Computed values

β-Si<sub>3</sub>N<sub>4</sub>(0001) (NH<sub>2</sub>: 6.0/nm², NH: 6.0/nm²), reaction N-SiH2(NEt2)* + NH3 + NH3 → N-SiH2(NH2)* + HNEt2 + NH3 (co-reactant's ligand exchange; following N-H* + SiH2(NEt2)2 → N-SiH2(NEt2)* + HNEt2; the grafted Si is bonded to one NH of the surface), 1.50 nm² cell by RPBE//r2SCAN+rVV10 (remark: r2SCAN+rVV10 missed its lab check on barriers) → activation energy E<sub>a</sub> measured from the adsorbed state 1.49 eV, energy of the transition state with respect to the infinitely separated reactants 1.33 eV, reverse barrier height measured from the adsorbed product state 1.54 eV
H-passivated Ge(001)-(2×1), reaction BCl3(g) + H* → BCl2* + HCl(g) (exchange with a surface group; the two bonds swap partners) at a surface Sn atom next to Ge, 2.56 nm² cell by RPBE//r2SCAN+rVV10 (remark: not checked against measurements) → E<sub>a</sub> from the adsorbed state 1.23 eV, TS energy vs. separated reactants 1.58 eV, reverse reaction barrier relative to the adsorbed product state 0.60 eV, overall barrier height, largest energy difference between any state and a later, higher one, counting desorption 1.58 eV
clean GaAs(001) beta2(2x4), reaction AsH2C(CH3)3(g) → AsHC(CH3)3* + H* (dissociative adsorption) at the two atoms of one dimer (bare As and bare As), the dimer is a top one, 2.55 nm² cell by RPBE//r2SCAN+rVV10 (remark: r2SCAN+rVV10 missed its lab check on barriers; a higher saddle may lie on the way; the adsorbed state is at another site) → E<sub>a</sub> from the adsorbed state 2.12 eV
Si(111) with a single hydrogen atom chemisorbed on each first-layer silicon atom, etch step (*Si)SiI3 + HI(g) → *SiH + SiI4(g) (HI breaking the last Si-Si back bond; once the site has reacted with 2 HI), 1.15 nm² cell by HSE06-D3(BJ)//r2SCAN+rVV10 (remark: r2SCAN+rVV10 missed its lab check on barriers; a lower path may exist; other bonds change too) → E<sub>a</sub> (from the adsorbed state) 1.68 eV, E<sub>TS</sub> (relative to separated reactants) 1.31 eV, overall activation barrier including desorption (largest uphill energy difference from any state to a later one) 1.68 eV
fluorinated m-ZrO<sub>2</sub>(-111) at 18.0 F/nm², etch step HBr(g) → Br (on 1 Zr) + H (on 1 O), with the surface's Zr-F and Zr-F formed, and O-Zr and Zr-F parted (HBr splitting its H-Br bond, starting over Zr and O), 1.33 nm² cell by HSE06-D3(BJ)//r2SCAN+rVV10 (remark: not checked against measurements; a higher saddle may lie on the way; a lower path may exist; the saddle covers only a later part of the step; the surface is metastable, as it has a lower form) → E<sub>a</sub> (from the adsorbed state) 1.04 eV, E<sub>TS</sub> (relative to separated reactants) 0.63 eV, effective activation energy E<sub>a</sub>,eff (greatest rise from any state to any later state) 1.04 eV
otherwise unpassivated Ge(001)-(2×1), reaction SiH2Cl* → SiHCl* + H* (decomposition of an adsorbed fragment; the group's H moves to a surface Ge atom that is three or more bonds from its site, and its Si atom bonds to a surface Ge atom that is two bonds from its site) at the two atoms of one dimer (Ge-SiH2Cl and Ge-Cl), 2.56 nm² cell by r2SCAN+rVV10 (remark: this method missed its lab check on barriers; a higher saddle may lie on the way; a state with two lone dangling bonds may have a lower, spin-polarized form; other bonds change too; the reference surface relaxed to a lower form) → activation energy 1.32 eV, reverse barrier 1.01 eV
TiO<sub>2</sub> in non-crystalline form, reaction Ti-O + H2S → Ti-SH + H-O of one molecule with one Ti-O bond, at the bond with the lowest transition state found by r2SCAN on r2SCAN+rVV10 geometries (remark: barely checked against measurements; a learned potential made the glass; probably about 0.2 eV too low, to judge by coupled cluster on molecules; the search is unsure in glasses with a metal; the molecule may have easier ways to react; the attacked bond doesn't fully break; includes the molecule's move from another atom, where it may react more easily) → energy barrier relative to the most stable pre-reaction complex at the bond 0.40 eV
a-Si<sub>2</sub>N<sub>2</sub>O (1.7 NH<sub>2</sub> nm⁻², 3.4 OH nm⁻², 3.4 NH nm⁻²), etch step (*N)(*O)2Si(NH2) + HF(g) → (*N)(*O)2SiF + NH3(g) (HF replacing NH2), at the Si that starts bonded to O at 1.63, O at 1.64, N at 1.71 and N at 1.72 Å, whose 1.71 Å bond breaks, 1.18 nm² cell by RPBE//r2SCAN+rVV10 (remark: r2SCAN+rVV10 missed its lab check on barriers; its edge-sharing tetrahedra may be unusually reactive; one patch of a glass that a learned potential made; one site of one small amorphous model; the surface is metastable, as it has a lower form) → E<sub>a</sub> (from the adsorbed state) 0.74 eV, E<sub>TS</sub> (relative to separated reactants) 0.13 eV, activation energy of the reverse reaction starting from the adsorbed products 1.31 eV
HfF<sub>4</sub> (100), ligand transfer F* + AlCl3 → Cl* + AlFCl2, which hands Cl to a top Hf atom (originally bonded to 6 F), 1.52 nm² cell by rev-vdW-DF2//r2SCAN+rVV10 (remark: r2SCAN+rVV10 missed its lab check on barriers) → E<sub>a</sub> from the adsorbed state 0.34 eV, E<sub>TS</sub> relative to the separated reactants -1.08 eV, activation energy of the reverse reaction, measured from the adsorbed products 0.45 eV
α-cristobalite SiO2(101) with 4.9 single silanols per nm², reaction CoCp(CO)2 → Co(C5H5)(CO)* + CO (neutral ligand's displacement), 1.63 nm² cell by RPBE//r2SCAN+rVV10 (remark: not checked against measurements) → E<sub>a</sub> from the adsorbed state 2.12 eV, TS energy vs. separated reactants 2.16 eV, reverse reaction barrier relative to the adsorbed product state -0.01 eV, overall barrier height, largest energy difference between any state and a later, higher one, counting desorption 2.21 eV
AlN(10-10) with full NH<sub>2</sub> coverage of the surface Al sites and full H coverage of the surface N sites (one per site), reaction N-H* + N-Ta(NH2)4* → (N)2Ta(NH2)3* + NH3 (condensation; following N-H* + TaCl5 → N-TaCl4* + HCl and then N-TaCl4* + NH3 → N-TaCl3(NH2)* + HCl and then N-TaCl3(NH2)* + NH3 → N-TaCl2(NH2)2* + HCl and then N-TaCl2(NH2)2* + NH3 → N-TaCl(NH2)3* + HCl and then N-TaCl(NH2)3* + NH3 → N-Ta(NH2)4* + HCl; the grafted Ta is bonded to one N of the surface), 0.93 nm² cell by r2SCAN+rVV10 (remark: not checked against measurements; a surface group had already gained or lost an atom, unlike in the equation; the starting fragment isn't quite the equation's) → activation barrier from an intermediate 0.54 eV, reverse reaction barrier measured from an intermediate 0.52 eV
bare Pt(111) surface, reaction WF5* → WF4* + F* (further dissociation; following WF6 → WF5* + F*; the grafted W is bonded to one Pt of the surface), 1.07 nm² cell by rev-vdW-DF2//r2SCAN+rVV10 (remark: not checked against measurements; its electronic state is in doubt) → activation energy 0.90 eV, reverse barrier 0.09 eV
pristine InP(110) surface, etch step CH3Cl(g) → CH3 (on 1 P) + Cl (on 1 In) (CH3Cl breaking its C-Cl bond), 1.47 nm² cell by RPBE//r2SCAN+rVV10 (remark: not checked against measurements) → E<sub>a</sub> from the adsorbed state 0.70 eV, E<sub>TS</sub> relative to the separated reactants 0.70 eV, reverse barrier 1.79 eV
bare W(110) surface, reaction AlMe* → Al* + Me* (further dissociation; following AlMe3 → AlMe2* + Me* and then AlMe2* → AlMe* + Me*; the grafted Al is bonded to four W of the surface), 1.13 nm² cell by RPBE//r2SCAN+rVV10 (remark: not checked against measurements) → activation energy 1.07 eV, reverse barrier 0.08 eV
amorphous ZrF<sub>4</sub> (a-ZrF<sub>4</sub>), ligand transfer F* + SiCl2(CH3)2 → Cl* + SiFCl(CH3)2, which hands Cl to a top Zr atom (originally bonded to 6 F), 1.39 nm² cell by rev-vdW-DF2//r2SCAN+rVV10 (remark: r2SCAN+rVV10 missed its lab check on barriers; one site of one small amorphous model) → E<sub>a</sub> from the adsorbed state 0.65 eV, E<sub>TS</sub> relative to the separated reactants 0.23 eV, activation energy of the reverse reaction, measured from the adsorbed products 0.86 eV, maximum energy climb along the path through desorption, from any state to a later one 0.65 eV
bare Ni(100) surface, etch step CH3Cl(g) → CH3 (on 2 Ni) + Cl (on 4 Ni) (CH3Cl breaking its C-Cl bond), 0.96 nm² cell by r2SCAN+rVV10 (remark: not checked against measurements) → E<sub>a</sub> from the adsorbed state 0.43 eV, E<sub>TS</sub> relative to the separated reactants -0.40 eV, reverse barrier 2.38 eV, max_(i<j) (E<sub>j</sub> − E<sub>i</sub>) along the reaction path 0.43 eV
bare α-Al2O3(0001), etch step CF3I(g) → CF3 (on 1 O) + I (on 1 Al), with the surface's O-Al and O-Al formed (CF3I breaking its C-I bond), 1.37 nm² cell by rev-vdW-DF2//r2SCAN+rVV10 (remark: not checked against measurements; the saddle may be that of another motion) → E<sub>a</sub> (from the adsorbed state) 2.01 eV, E<sub>TS</sub> (relative to separated reactants) 1.44 eV, reverse barrier 2.76 eV
CuCl2(001), ligand transfer Cl* + Sn(acac)2 → acac* + SnCl(acac), which hands acac to a top Cu atom (originally bonded to 4 Cl), 1.67 nm² cell by r2SCAN+rVV10 (remark: this method missed its lab check on barriers; a lower magnetic state may exist; a lower path may exist; a spin crossing wasn't calculated; its electronic state is in doubt; no saddle was found; the gas is oxidised by the surface as it binds; the product has a lower form) → E<sub>a</sub> from the adsorbed state 4.02 eV
otherwise H-terminated 4H-SiC(000-1) with bilayer steps, reaction SiF4(g) → SiF3* + F* (dissociative adsorption; SiF3 goes to the Si atom and F to the C atom) at an atom of a step's edge and the lower terrace's nearest (bare Si and bare C), 2.62 nm² cell by r2SCAN+rVV10 (remark: this method missed its lab check on barriers; a barrierless path may exist; a lower path may exist) → E<sub>a</sub> from the adsorbed state 1.00 eV, TS energy vs. separated reactants 0.68 eV, reverse barrier 1.27 eV, ΔE‡_overall, largest rise from any state to a subsequent one 1.00 eV
(2×1)-reconstructed Si<sub>0.5</sub>Ge<sub>0.5</sub>(100) surface with each dimer atom terminated by one hydrogen atom, etch step (*Ge)(*Si)(*SiH)GeH + H2O(g) → (*Si)(*SiH)GeH(OH) + *GeH (H2O breaking the Ge-Ge back bond), at the Ge that starts bonded to H at 1.54, Si at 2.40, Si at 2.46 and Ge at 2.44 Å, whose 2.44 Å bond breaks, 1.22 nm² cell by RPBE//r2SCAN+rVV10 (remark: r2SCAN+rVV10 missed its lab check on barriers; one random arrangement of the alloy) → E<sub>a</sub> (from the adsorbed state) 1.81 eV, E<sub>TS</sub> (relative to separated reactants) 1.88 eV, reverse barrier 0.68 eV, effective activation energy E<sub>a</sub>,eff (greatest rise from any state to any later state) 1.88 eV
H-covered Al<sub>0.5</sub>Ga<sub>0.5</sub>N(0001), reaction H* + H* → H2(g) (recombinative desorption) at two neighbouring top atoms (Ga-H and Ga-H), H on three top atoms in four, 1.02 nm² cell by HSE06-D3(BJ)//r2SCAN+rVV10 (remark: r2SCAN+rVV10 missed its lab check on barriers; one random arrangement of the alloy) → activation energy 2.67 eV, reverse barrier height measured from the adsorbed product state 0.51 eV
SnO<sub>2</sub> in non-crystalline form, reaction Sn-O + H2O → Sn-OH + H-O of one molecule with one Sn-O bond, at the bond with the lowest transition state found by PBE0-D3(BJ) on r2SCAN+rVV10 geometries (remark: barely checked against measurements; a learned potential made the glass; probably about 0.2 eV too low, to judge by coupled cluster on molecules; the search is unsure in glasses with a metal; the molecule may have easier ways to react; the attacked bond doesn't fully break) → energy barrier relative to the most stable pre-reaction complex at the bond 0.05 eV
otherwise H-terminated diamond (110) surface, reaction C2H2(g) → C2H2* (addition to dangling bonds; one C atom bonds to each site) at two top atoms that face each other across a trough (bare C and bare C), 1.07 nm² cell by RPBE//r2SCAN+rVV10 (remark: r2SCAN+rVV10 missed its lab check on barriers) → E<sub>a</sub> from the adsorbed state 0.79 eV, TS energy vs. separated reactants 0.83 eV, reverse barrier 4.55 eV, ΔE‡_overall, largest rise from any state to a subsequent one 0.83 eV
InAs(110) surface without adsorbates, reaction Te (adatom) + As (top layer) → Te (top layer) + As (adatom) (an adatom's exchange into the top layer), 1.57 nm² cell by r2SCAN+rVV10 (remark: not checked against measurements) → activation energy 0.66 eV, reverse barrier 0.51 eV
BaF<sub>2</sub> (111), ligand transfer F* + AlCl(CH3)2 → CH3* + AlFCl(CH3), which hands CH3 to a top Ba atom (originally bonded to 7 F), 1.48 nm² cell by HSE06-D3(BJ)//r2SCAN+rVV10 (remark: r2SCAN+rVV10 missed its lab check on barriers; a higher saddle may lie on the way; a lower path may exist) → E<sub>a</sub> from the adsorbed state 2.86 eV, E<sub>TS</sub> relative to the separated reactants 0.59 eV, activation energy of the reverse reaction, measured from the adsorbed products 1.86 eV, maximum energy climb along the path through desorption, from any state to a later one 3.42 eV
hydroxylated m-HfO<sub>2</sub>(-111) slab carrying 2.3 terminal OH and 2.3 bridging OH groups per square nanometre, reaction O-H* + GeF4 → O-GeF3* + HF (first ligand exchange), 1.31 nm² cell by rev-vdW-DF2//r2SCAN+rVV10 (remark: r2SCAN+rVV10 missed its lab check on barriers; other bonds change too) → activation energy E<sub>a</sub> measured from the adsorbed state 1.00 eV, largest energy rise from any state to any later state along the reaction coordinate, including product desorption 1.07 eV
bare Re(0001) surface, reaction N2H4 → NHNH2* + H* (dissociative adsorption), 1.05 nm² cell by rev-vdW-DF2//r2SCAN+rVV10 (remark: r2SCAN+rVV10 missed its lab check on barriers) → E<sub>a</sub> from the adsorbed state 0.82 eV, TS energy vs. separated reactants -0.73 eV, reverse barrier 1.87 eV
bare (110) surface of rutile GeO<sub>2</sub>, etch step *Ge + *OH + HBr(g) → *Ge-Br + H2O(g) (HBr turning OH into H2O; once the site has reacted with 1 HBr), 1.07 nm² cell by HSE06-D3(BJ)//r2SCAN+rVV10 (remark: not checked against measurements; sensitive to the slab's thickness) → E<sub>a</sub> (from the adsorbed state) 0.08 eV, E<sub>TS</sub> (relative to separated reactants) -0.54 eV, activation energy of the reverse reaction starting from the adsorbed products 0.26 eV
(10-10) surface of fluorinated wurtzite-type ZnO, 11.9 F atoms/nm², ligand transfer F* + SiF3Cl → Cl* + SiF4, which hands Cl to a top Zn atom (originally bonded to 4 F and 1 O), 1.34 nm² cell by rev-vdW-DF2//r2SCAN+rVV10 (remark: r2SCAN+rVV10 missed its lab check on barriers; a higher saddle may lie on the way; other bonds change too; the saddle covers only a later part of the step; the saddle may be that of another motion; the surface is metastable, as it has a lower form) → forward barrier measured from an intermediate 0.46 eV, E<sub>TS</sub> relative to the separated reactants 0.20 eV
InGaZnO<sub>4</sub> in non-crystalline form, reaction In-O + NH3 → In-NH2 + H-O of one molecule with one In-O bond, at one 2.09 Å bond picked for a low transition state, with the attacked In bonded to 5 O, and the leaving O to 1 Zn and 2 In at angles of 93° and 132° to the bond by PBE0-D3(BJ) on r2SCAN+rVV10 geometries (remark: barely checked against measurements; a learned potential made the glass; other bonds change too; probably about 0.2 eV too low, to judge by coupled cluster on molecules; the search is unsure in glasses with a metal; a higher saddle may lie on the way) → energy barrier relative to the most stable pre-reaction complex at the bond 0.86 eV
otherwise clean GaAs(110) surface, reaction H* + H* → H2(g) (recombinative desorption) at two bonded surface atoms (Ga-H and Sb-H), 1.35 nm² cell by r2SCAN+rVV10 (remark: this method missed its lab check on barriers) → activation energy 1.06 eV, reverse reaction barrier relative to the adsorbed product state 1.24 eV
otherwise clean GaAs(110) surface, reaction H* + H* → H2(g) (recombinative desorption) at two bonded surface atoms (Ga-H and P-H), 1.35 nm² cell by rev-vdW-DF2//r2SCAN+rVV10 (remark: r2SCAN+rVV10 missed its lab check on barriers; a higher saddle may lie on the way) → activation energy 1.63 eV, reverse reaction barrier relative to the adsorbed product state 1.33 eV